Calculated properties

The (100) face of θ-alumina (space group C2/m) (slab thickness = 17.4 Å) was studied in r²SCAN, where its IP equals 7.2 eV.
Within PBEsol, the (010) face of GeSi2 (space group C2/m) (hydrogen-terminated film, 7.8 Å thick) is found to have an IP of 4.6 eV.